First-principles data

- Au2CuAs (P4/mmm): DFT-r2SCAN energy of formation 0.14 eV/atom
- La2LuAg (No. 139): DFT-HSE06 (remark: doubtful: it includes the strain energy of another functional's geometry) energy of formation -0.10 eV/atom